Simulation summary

We ran r2SCAN+U on Cs2Mn(SO4)2·6H2O (space group #14) and found that its electrons per atom (filled shells, Cs 5p) is 6.0, its band centre from the valence band top (filled shells, Cs 5p) is -7.02 eV, its electrons per atom (filled shells, Mn 3d) is 5.2, its band centre from the valence band top (filled shells, Mn 3d) is -1.86 eV, its electrons per atom (filled shells, H 1s) is 0.4 and its band centre from the valence band top (filled shells, H 1s) is -8.17 eV.

When Nb2W (space group #139) is calculated with DFT-r2SCAN, the electrons per atom (filled shells, Nb 4d) is 4.2, the band centre from the Fermi level (filled shells, Nb 4d) is -1.88 eV, the electrons per atom (filled shells, W 5d) is 4.9 and the band centre from the Fermi level (filled shells, W 5d) is -1.97 eV.

We ran DFT-r2SCAN on Zr6PdAu5 (space group C2/m) and found that its electrons per atom (filled shells, Zr 4d) is 3.1, its band centre from the Fermi level (filled shells, Zr 4d) is -2.21 eV, its electrons per atom (filled shells, Pd 4d) is 9.2, its band centre from the Fermi level (filled shells, Pd 4d) is -3.40 eV, its electrons per atom (filled shells, Au 5d) is 9.5 and its band centre from the Fermi level (filled shells, Au 5d) is -5.31 eV.

We ran DFT-r2SCAN on HfTi2IrAu2Al3 (space group #38) and found that its electrons per atom (filled shells, Hf 5d) is 3.1, its band centre from the Fermi level (filled shells, Hf 5d) is -2.54 eV, its electrons per atom (filled shells, Ti 3d) is 2.8, its band centre from the Fermi level (filled shells, Ti 3d) is -1.63 eV, its electrons per atom (filled shells, Ir 5d) is 8.1 and its band centre from the Fermi level (filled shells, Ir 5d) is -3.50 eV.